Simulation summary

| Crystal | System | Theory | Remark | Reflected F kinetic energy [eV] | Percentage of initial kinetic energy retained by the reflected fluorine [%] | θf (scattered F, from normal) [degrees] | Angle through which the reflected F projectile is deflected from its original direction [degrees] |
|---|---|---|---|---|---|---|---|
| bare Ru(0001) | one impact of a neutral 25 eV F atom, incident along the normal, aimed at a point 0.1 Å from the highest Ru atom, on a line that passes 0.10 Å from Ru at the top and 1.48 Å from Ru 2.0 Å below the top, slab at 0 K | r2SCAN molecular dynamics | not checked against measurements; one trajectory, not a mean | 11.21 | 44.9 | 14 | 166 |